Simulation summary

At the PBEsol level, Ga6Sn in P4/nbm, tetragonal shows a ΔHf of 0.02 eV atom⁻¹.